Calculated properties

HSE12s gives tetragonal La-Al-Sn compound La9AlSn2 (P4/mmm) a density of electronic states g(E) within roughly 0.4 eV on either side of the Fermi level of 1.006 states/eV per atom.
DFT (r2SCAN) predicts that the C_O defect in cubic Ba2ScZrO6 (barium scandium zirconium oxide) (Fm-3m) (1 in 18) (remark: doubtful) has an energy of substitution of 3.17 eV.
DFT-PBEsol predicts that the neutral Va_P defect (site 1 of 3) in orthorhombic Al7P6As (Imm2) (28-atom cell) (remark: doubtful) has a total spin moment per cell of 0.333 μ_B and a largest local spin magnetic moment μ_spin of 0.031 μ_B.
hybrid DFT (HSE06) gives cubic W-Pt compound W3Pt (Pm-3n) a density of electronic states g(E) within roughly 0.4 eV on either side of the Fermi level of 0.728 states/eV per atom.
DFT (r2SCAN) predicts that the Ti_In defect in tetragonal MgInAlTe4 (magnesium indium aluminum telluride) (I-4) (1 in 5) has an energy of substitution of -0.08 eV.
hybrid DFT (HSE06) gives the (100) surface of Mg2AgGaSe4 (I-42m) (6.0 Å film) a surface energy per unit area of 0.65 J m⁻².
hybrid DFT (HSE06) predicts that a (100) film of HfVGa (about 9 Å thick (on the ordered crystal's own axes), with Al for the outermost Ga) has a density of electronic states g(E) within roughly 0.2 eV on either side of the Fermi level of 0.622 states/eV per atom.
hybrid DFT (HSE06) predicts that rhombohedral SnGe3Si10 (R3m) has a density of electronic states g(E) within roughly 0.4 eV on either side of the Fermi level of 0.051 states/eV per atom.